## Al₅N₄P (space group I4̄m2, No. 119)
MACE-MPA-0 (machine-learned potential) results
VRH shear modulus G: 80.86 GPa
Hill Young's modulus EH: 208.2 GPa
elastic stiffness coefficient c11: 275.2 GPa
elastic stiffness coefficient c12: 77.05 GPa
elastic stiffness coefficient c13: 133.8 GPa
elastic stiffness coefficient c33: 231.0 GPa

## Hf6Si2BC (space group C2/m)
PET-OMat-S (machine-learned potential) results
VRH shear modulus G: 84.08 GPa
Hill Young's modulus EH: 213.5 GPa
Voigt-Reuss-Hill Poisson ratio ν_VRH: 0.270
speed of sound (longitudinal, polycrystalline): 4.854 km/s
transverse sound velocity vt of the polycrystalline aggregate: 2.726 km/s
elastic-constant Debye temperature TD: 352.1 K

## CeWO4 (space group C2/c)
CHGNet 0.3.0 (machine-learned potential) results
VRH shear modulus G: 37.27 GPa
Hill Young's modulus EH: 99.27 GPa
Voigt-Reuss-Hill Poisson ratio ν_VRH: 0.332
speed of sound (longitudinal, polycrystalline): 4.304 km/s
transverse sound velocity vt of the polycrystalline aggregate: 2.159 km/s
elastic-constant Debye temperature TD: 303.3 K

## Pb2ScNbO6 (space group C2/m)
MACE-MPA-0 (machine-learned potential) results
VRH shear modulus G: 68.98 GPa
Hill Young's modulus EH: 179.8 GPa
Voigt-Reuss-Hill Poisson ratio ν_VRH: 0.303
speed of sound (longitudinal, polycrystalline): 5.597 km/s
transverse sound velocity vt of the polycrystalline aggregate: 2.974 km/s
elastic-constant Debye temperature TD: 412.5 K

## CaSF (space group C2/m, No. 12)
r2SCAN meta-GGA results
VRH shear modulus G: 21.87 GPa
Hill Young's modulus EH: 57.65 GPa
Voigt-Reuss-Hill Poisson ratio ν_VRH: 0.318
speed of sound (longitudinal, polycrystalline): 5.513 km/s
transverse sound velocity vt of the polycrystalline aggregate: 2.848 km/s

## neon (Ne) (space group Fm3̄m, No. 225)
HSE06+D3 results
remark: doubtful: the pseudopotential, basis or grid may have caused an error
VRH shear modulus G: 2.28 GPa
Hill Young's modulus EH: 5.92 GPa
elastic stiffness coefficient c11: 6.73 GPa
elastic stiffness coefficient c12: 3.92 GPa
elastic stiffness coefficient c44: 3.16 GPa

## VMoPt₈ (space group P4/m, No. 83)
SevenNet-0 (machine-learned potential) results
VRH shear modulus G: 53.71 GPa
Hill Young's modulus EH: 150.7 GPa
elastic stiffness coefficient c11: 305.2 GPa
elastic stiffness coefficient c12: 225.3 GPa
elastic stiffness coefficient c13: 242.4 GPa
elastic stiffness coefficient c33: 301.0 GPa

## WGe2 (space group P6222)
PET-OMAD-S (machine-learned potential) results
VRH shear modulus G: 109.7 GPa
Hill Young's modulus EH: 275.4 GPa
elastic stiffness coefficient c11: 327.4 GPa
elastic stiffness coefficient c12: 87.79 GPa
elastic stiffness coefficient c13: 131.4 GPa
elastic stiffness coefficient c33: 336.5 GPa